InGaZnO4 (amorphous, quench rate = 270 K/ps), O atom (bonded to 1 In, 1 Ga and 1 Zn; 3.97 Å from the defect) at interstitial H (charge -1; as a hydroxyl; nearest metals Zn at 2.6 Å, In at 2.7 Å, In at 2.7 Å, In at 2.7 Å and In at 2.9 Å); r2SCAN (remark: not checked against measurements; a learned potential made the glass; it may ionize in a larger cell; metals trap two of the electrons, and in HSE06 such forms are almost never as stable as charge +1; without the cell's charged background, about 0.2 eV higher per unit of positive charge; with the core hole its sign may differ); ΔEB(O 1s, initial state) with respect to the pristine-film O average -0.04 eV; initial-state ΔBE(O 1s) vs. the same atom without the defect 0.28 eV